Simulation summary

| compound | space group | experimental value | functional | result |
|---|---|---|---|---|
| tetragonal B5H9 | I4mm, no. 107 | density 0.76 g/cm³ (tetragonal, single crystal) | r²SCAN | density ρ 0.74 g cm⁻³; energy above the convex hull of competing phases 31 meV/atom; cohesive energy Ec 3.76 eV per atom |
| tetragonal CaPd5As2 (calcium palladium arsenide) | I4/mmm, no. 139 | - | r²SCAN | density ρ 8.77 g cm⁻³; energy above the convex hull of competing phases 214 meV/atom; electronic density of states at the Fermi level N(EF) 0.65 per eV per atom |
| rhombohedral Sr2RhNbO6 (strontium rhodium niobium oxide) | R-3, no. 148 | - | r²SCAN | density ρ 6.20 g cm⁻³; energy above the convex hull of competing phases -35 meV/atom; cohesive energy Ec 5.93 eV per atom |
| monoclinic Nb2VC2 (niobium vanadium carbide) | C2/m, no. 12 | - | r²SCAN | density ρ 7.09 g cm⁻³; energy above the convex hull of competing phases 39 meV/atom; cohesive energy Ec 7.16 eV per atom; electronic density of states at the Fermi level N(EF) 0.41 per eV per atom |